Calculated properties

compound & symmetry & system & method & work function [eV] \\
\hline
Ti₅Hg₃ & P4/mmm, no. 123 & (102) facet & r2SCAN & 3.88 \\
Ca3Cd3Ga8 & Immm & (013) surface & r2SCAN & 3.43 \\
ordered Ta₀.₂₅Nb₀.₇₅C & Cmmm, no. 65 & (201) facet & r2SCAN & 3.61 \\
Nb4CoSi & P4/mcc & (211) surface, no spin & r2SCAN & 4.27 \\
Li₃YPt₂ & P-3m1, no. 164 & (01-13) facet & r2SCAN & 3.19 \\
TiZn₂Ga & P4/mmm, no. 123 & (221) facet & r2SCAN & 4.26 \\
TaMoB & Cmcm & (041) surface & r2SCAN & 4.93 \\
BaCu₂Zn₃ & P6/mmm, no. 191 & (21-31) facet & r2SCAN+rVV10 & 3.05 \\
Ti₅Ir₃ & P4/mmm, no. 123 & (104) facet & r2SCAN & 4.48 \\
Heusler Au₂ZrIn & - & (111) facet & PBEsol & 4.66 \\
Y₆C₂N & C2/m, no. 12 & (20-1) facet & r2SCAN+D4 & 3.78 \\
Y₃Mg₂Os & Cmmm, no. 65 & (100) facet & r2SCAN & 3.28 \\
Cu₆Ge & R-3m, no. 166 & (21-37) facet & r2SCAN & 4.66 \\
La₂IrCu₃ & R-3m, no. 166 & (11-20) facet & r2SCAN & 2.80 \\
Ta₂Ga & I4/mcm, no. 140 & (321) facet & r2SCAN & 4.09 \\
Nb5S4 & I4/m & (310) surface & r2SCAN & 3.75 \\
LiLaPd₂ & Pmmn, no. 59 & (012) facet & r2SCAN & 3.02 \\
ScSe₃ & P2₁/m, no. 11 & (001) facet & r2SCAN+rVV10 & 5.89 \\
La₃Pt₄Ga₇ & C2/m, no. 12 & (001) facet & r2SCAN+rVV10 & 3.91 \\
La₂Rh₂In & C2/c, no. 15 & (010) facet & r2SCAN & 3.13 \\
Mg₃Rh₄As & I4/mmm, no. 139 & (116) facet & r2SCAN & 3.97 \\
Cs₆K₇ & P6₃/mmc, no. 194 & (21-30) facet & r2SCAN+rVV10 & 2.10 \\
VW₂O₈ & C2/m, no. 12 & (001) facet & r2SCAN+rVV10 & 7.33 \\
Y₂ReAl₃ & R-3m, no. 166 & (21-31) facet & r2SCAN+rVV10 & 3.51 \\